DFT results

1. non-crystalline In-Zn oxide of metal composition In:Zn = 1:2, O atom (of a hydroxyl; neighbours Zn at 1.98 Å (which has 4 O), Zn at 2.07 Å (4 O), Zn at 2.08 Å (4 O); H at 1.003 Å; 1.0 Å from the defect) at interstitial H (charge -1; as a hydroxyl; nearest metals Zn at 2.2 Å, Zn at 2.4 Å, Zn at 2.5 Å, Zn at 2.5 Å and Zn at 2.6 Å): r2SCAN meta-GGA (remark: such values missed their lab check; a learned potential made the glass; it may ionize in a larger cell; metals trap two of the electrons, and in HSE06 such forms are almost never as stable as charge +1; includes a lasting rearrangement of the glass) oxygen-17 quadrupolar coupling C_Q -3.67 MHz, quadrupole asymmetry parameter η 0.16
2. alpha-Al2O3 (space group R-3c), C on O's site next to Y on Al's site, charge +3, C1 symmetry, local vibrational mode: the 2nd highest of 2, mainly a stretch of O-C: RPBE at r2SCAN's lattice (remark: its lab check passed, but had no case like this) harmonic frequency ω 931 cm^-1